| crystal | space group | system | method | cell volume per atom [Å3/atom] |
|---|---|---|---|---|
| orthorhombic PtCo3Fe2 | Cmmm | (100) plane strained biaxially by +1.6% | EAM (force field) | 11.6 |
| tetragonal Cu4KSe3 | P4/mmm | uniaxial strain ε = +2.4% along [100] | r2SCAN meta-GGA | 19.6 |